Q: What does MS2 give for LaPt2GeSi (P4/nmm)?
A: The density of states within about 0.4 eV of the Fermi level is 0.502 states/eV per atom.

Task: estimate the r2SCAN result for Ga4N2AsP (Pm) (1/1 superlattice).
Answer: density of states within about 0.4 eV of the Fermi level 0.048 states/eV per atom

Task: estimate the PBE result for L12 Ni3Ga.
Answer: density of states within about 0.4 eV of the Fermi level 0.923 states/eV per atom, spin polarisation near the Fermi level -33.66 % and largest spin moment on one atom 0.275 μB

Task: estimate the PBEsol result for ZrTi (P-6m2) (3 + 3 superlattice).
Answer: density of states within about 0.4 eV of the Fermi level 1.211 states/eV per atom, Drude plasma energy (mean over directions) 3.136 eV, Drude plasma energy (in the basal plane) 3.455 eV, Drude plasma energy (along c) 2.374 eV, resistivity times mean free path, ρλ (mean over directions) 17.28 10⁻¹⁶ Ω m² and resistivity times mean free path, ρλ (in the basal plane) 14.91 10⁻¹⁶ Ω m²

Q: What does LDA give for Sr2TaSnO6 (P4/mmm)?
A: The density of states within about 0.4 eV of the Fermi level is 0.246 states/eV per atom.

Q: What does vdW-DF2 give for LaRhAs (I41md)?
A: The density of states within about 0.4 eV of the Fermi level is 0.637 states/eV per atom.

Q: What does LDA give for CuAgPdSn (P21) (2/2 superlattice)?
A: The density of states within about 0.4 eV of the Fermi level is 0.349 states/eV per atom.

Task: estimate the PBEsol result for Lu2PBi (R-3m).
Answer: density of states within about 0.4 eV of the Fermi level 0.336 states/eV per atom

Task: estimate the PBEsol result for ordered NiSi0.25Ge0.75 (Pm).
Answer: density of states within about 0.4 eV of the Fermi level 0.300 states/eV per atom

Task: estimate the PBE result for Zr2Ti2NbWN6 (P3m1) (1/1 superlattice).
Answer: density of states within about 0.4 eV of the Fermi level 0.433 states/eV per atom

Task: estimate the WC result for C15 HfV2.
Answer: density of states within about 0.4 eV of the Fermi level 2.109 states/eV per atom

Task: estimate the PBEsol result for PdPtNi2Ge4 (Pm) (1 + 1 superlattice).
Answer: density of states within about 0.4 eV of the Fermi level 0.325 states/eV per atom

Q: What does SCAN give for TiW2VC2 (Pm)?
A: The density of states within about 0.4 eV of the Fermi level is 0.428 states/eV per atom.

Task: estimate the LAK result for ZrPdSi2 (Pmn21).
Answer: density of states within about 0.4 eV of the Fermi level 0.290 states/eV per atom

Task: estimate the r2SCAN result for infinite-layer CaFeO2 (P4/mmm).
Answer: density of states within about 0.4 eV of the Fermi level 0.313 states/eV per atom, spin polarisation near the Fermi level -64.24 % and largest spin moment on one atom 3.248 μB

Task: estimate the PBEsol result for LaCuSn (P63/mmc) (remark: doubtful: the average over energy may be far from the value at the Fermi level itself, and can even change the other way).
Answer: density of states within about 0.4 eV of the Fermi level 0.503 states/eV per atom

Task: estimate the PBE result for TiNbRu2 (P4/mmm).
Answer: density of states within about 0.4 eV of the Fermi level 0.722 states/eV per atom

Task: estimate the WC result for TiMoGe2 (P-6m2).
Answer: density of states within about 0.4 eV of the Fermi level 0.625 states/eV per atom

Task: estimate the PBEsol result for In2Ga2P2BiSb (P3m1) (2/2 superlattice).
Answer: density of states within about 0.4 eV of the Fermi level 0.248 states/eV per atom

Task: estimate the r2SCAN result for MnPtSe2 (Pmma).
Answer: density of states within about 0.4 eV of the Fermi level 0.536 states/eV per atom, spin polarisation near the Fermi level -17.01 % and largest spin moment on one atom 3.763 μB

Task: estimate the r2SCAN+rVV10 result for Au3CuSn4 (P2/m).
Answer: density of states within about 0.4 eV of the Fermi level 0.333 states/eV per atom

Task: estimate the PBEsol result for CoPtNi (Imm2) (remark: doubtful: the average over energy may be far from the value at the Fermi level itself, and can even change the other way).
Answer: density of states within about 0.4 eV of the Fermi level 1.149 states/eV per atom

Task: estimate the PBE result for LaPd2Sb2 (P4/nmm).
Answer: density of states within about 0.4 eV of the Fermi level 0.422 states/eV per atom

Q: What does PBE give for CrFeTe2 (Pmma) (1/1 superlattice) (remark: not the ground state)?
A: The density of states within about 0.4 eV of the Fermi level is 1.009 states/eV per atom, the spin polarisation near the Fermi level is -26.14 % and the largest spin moment on one atom is 2.658 μB.

Q: What does AM05 give for ordered Hf0.5Zr0.5SeTe (Cm) (1/1 superlattice)?
A: The density of states within about 0.4 eV of the Fermi level is 0.231 states/eV per atom.

Task: estimate the r2SCAN result for MoGeSi (I4mm).
Answer: density of states within about 0.4 eV of the Fermi level 0.136 states/eV per atom

Q: What does LDA give for Ni2Pt2GeSi3 (Pm) (2 + 2 superlattice)?
A: The density of states within about 0.4 eV of the Fermi level is 0.281 states/eV per atom.

Task: estimate the r2SCAN result for HfZrCN (P3m1).
Answer: density of states within about 0.4 eV of the Fermi level 0.288 states/eV per atom

Q: What does LDA give for Ti2TaNbMo4 (P21/m) (2 + 2 superlattice)?
A: The density of states within about 0.4 eV of the Fermi level is 1.036 states/eV per atom.

Q: What does PBE give for RhGe (Pnma)?
A: The density of states within about 0.4 eV of the Fermi level is 0.440 states/eV per atom.

Task: estimate the r2SCAN result for ordered Zr0.5Ti0.5MoN2 (Pmm2) (1/1 superlattice).
Answer: density of states within about 0.4 eV of the Fermi level 0.491 states/eV per atom

Q: What does LDA give for Ag3Au3In2 (P-6m2) (remark: doubtful: the average over energy may be far from the value at the Fermi level itself, and can even change the other way)?
A: The density of states within about 0.4 eV of the Fermi level is 0.322 states/eV per atom.